substrate-free HfO2 film 8 cation layers thick, cut parallel to the (110) plane of the monoclinic P21/c crystal, 3 O replaced by NH on each surface per 38 Å² cell by HSE06 on r2SCAN+rVV10 geometries (remark: this method missed its lab check; sensitive to the arrangement of H; the k-mesh can miss a band edge) -> ionisation energy (from the bulk band edge, mean of both faces) 5.99 eV
second transition state in the aqueous oxidation of the Si-Si bond of SiH2(OH)-SiH2PH2 (a cluster model of phosphorus-doped silicon) by H2O2, 3 further explicit waters, etchant at 1 mol/L, multistep oxidation; at this point: 2 H transfers by ωB97M-V/SMD//B3LYP-D4 -> Si-Si Wiberg bond order (bond to the leaving group) 0.88, intrinsic atomic orbital charge on the central Si 0.93 e, intrinsic atomic orbital charge on the leaving Si 0.30 e
gaseous SbF5⁺, doublet, cation of: antimony pentafluoride by ωB97X-D3(BJ) -> shortest Sb-F distance (center to ligand) 1.814 Å, longest Sb-F distance (center to ligand) 2.610 Å, smallest F-Sb-F angle 71 degrees, largest F-Sb-F angle 176 degrees
tantalum disilicide (space group P6222), Mn diffusion by exchange with a vacancy, substitutional on the Ta site, paired with V_Ta by r2SCAN meta-GGA (remark: this method missed its lab check; an upper bound; a lower path may be missing) -> activation energy of diffusion at a fixed vacancy concentration 5.64 eV
gas-phase dissociative electron attachment e⁻ + SeEtCl → SeCl⁻ + C2H5 by CCSD(T)//ωB97X-D3(BJ) (remark: not checked against measurements) -> thermochemical threshold energy at 0 K 0.17 eV
gas-phase dissociative ionization e⁻ + NiCp(OH) → NiCp + OH⁺ + 2 e⁻ by r2SCAN-D4//ωB97X-D3(BJ) (remark: not checked against measurements) -> thermochemical threshold energy at 0 K 17.33 eV
amorphous indium gallium zinc oxide with an atomic ratio of In:Ga:Zn = 1:4:1, Ga atom (neighbours O at 1.88, 1.92, 1.93, 1.95 and 1.97 Å; nearest metal Ga at 2.93 Å; 2.12 Å from the defect) at an O vacancy (charge +2; the missing O was bonded to 3 Ga; nearest metals Ga at 1.8 Å, Ga at 2.1 Å, Ga at 2.3 Å, In at 2.8 Å and Ga at 3.3 Å) by HSE06 on r2SCAN geometries (remark: such values missed their lab check; a learned potential made the glass; includes a lasting rearrangement of the glass) -> quadrupole coupling C_Q of ⁷¹Ga -15.1 MHz, field-gradient asymmetry η 0.74
Ru adatom on Mo(211) by transition-state theory on r2SCAN+rVV10 (remark: this method missed its lab check on barriers; the program warned about an electronic state; the slab's magnetism may be an artefact; the prefactor is assumed, and may be tenfold off) -> rate per path of exchange with a surface atom (25 °C) 3.8e-12 s⁻¹, rate per path of exchange with a surface atom (100 °C) 2.4e-07 s⁻¹, rate per path of exchange with a surface atom (250 °C) 0.068 s⁻¹, rate per path of exchange with a surface atom (400 °C) 73 s⁻¹